Computed values

rhombohedral LiFeHf₂O₆ (space group #146); DFT (r2SCAN) (remark: doubtful); directionally averaged hole effective mass (harmonic mean): 2.925 m0
rhombohedral MgSc₂HfO₆ (space group #148); DFT (PBEsol) (remark: doubtful); directionally averaged hole effective mass (harmonic mean): 2.813 m0
monoclinic Sc₂Br₄ICl (space group #8); r²SCAN+D3(BJ); directionally averaged hole effective mass (harmonic mean): 1.237 m0; maximum zone-centre vibrational frequency of the computational cell: 310.3 cm^-1; ΔH_mix relative to ScBr₂I (C2/m) and ScBr₂Cl (C2/m): 3.521 meV atom⁻¹
rhombohedral ZnAl₂HfO₆ (space group #146); DFT (r2SCAN); directionally averaged hole effective mass (harmonic mean): 1.869 m0
tetragonal GeSi₉ (space group #82); MS1; directionally averaged hole effective mass (harmonic mean): 0.251 m0
Sb2S2Te (space group R3m); rev-vdW-DF2; directionally averaged hole effective mass (harmonic mean): 0.241 m0; VRH shear modulus G: 23.48 GPa; aggregate Young's modulus Y (VRH): 58.45 GPa; relative energy vs. the R-3m polymorph: -68.45 meV atom⁻¹; Hill-averaged Poisson ratio: 0.245
LiBa2CuO4 (space group P4/mmm); r²SCAN+rVV10 (remark: doubtful); directionally averaged hole effective mass (harmonic mean): 1.155 m0
trigonal SnSi₅ (space group #156); DFT (r2SCAN) (remark: doubtful: the gap is so narrow that the bands may be inverted); directionally averaged hole effective mass (harmonic mean): 0.194 m0
monoclinic SbScS₂Te (space group #8); HSE06+D3(BJ); directionally averaged hole effective mass (harmonic mean): 0.370 m0
trigonal K₄Se₃S (space group #156); DFT (PBEsol); directionally averaged hole effective mass (harmonic mean): 0.835 m0; VRH shear modulus G: 9.36 GPa; aggregate Young's modulus Y (VRH): 23.60 GPa; C11: 35.74 GPa; C12: 17.94 GPa
tetragonal CaFI (space group #129); WC; directionally averaged hole effective mass (harmonic mean): 0.853 m0
tetragonal Na₂CuSbS₄ (space group #121); DFT (PBEsol) (remark: doubtful); directionally averaged hole effective mass (harmonic mean): 0.792 m0
CaMgGe (space group F-43m); DFT (PBEsol); directionally averaged hole effective mass (harmonic mean): 1.060 m0; VRH shear modulus G: 30.76 GPa; aggregate Young's modulus Y (VRH): 74.90 GPa; C11: 98.36 GPa; C12: 17.09 GPa
hexagonal BaPdO₃ (space group #182); DFT (PBEsol); directionally averaged hole effective mass (harmonic mean): 2.048 m0; VRH shear modulus G: 34.69 GPa; aggregate Young's modulus Y (VRH): 92.39 GPa; C11: 115.6 GPa; C12: 70.76 GPa
tetragonal NaInGeO₄ (space group #82); r²SCAN+rVV10 (remark: doubtful); directionally averaged hole effective mass (harmonic mean): 4.671 m0
tetragonal BaTaNO₂ (space group #99); DFT-LDA; directionally averaged hole effective mass (harmonic mean): 0.468 m0